Computed values

Q: What does rev-vdW-DF2 give for the (110) surface of Ba2Ca3Ag2 [C2/m] (8.4 Å film)?
A: The near-Fermi-level density of states (DOS, window half-width ≈ 0.2 eV) is 0.940 states/eV per atom.

Q: What does optPBE-vdW give for intermetallic La3Pt2In3 [No. 189]?
A: The near-Fermi-level density of states (DOS, window half-width ≈ 0.2 eV) is 0.731 states/eV per atom.